formula & space group & method & bulk modulus K [GPa] \\
\hline
ZnHgS2 & R3m & GGA-PBEsol & 67 \\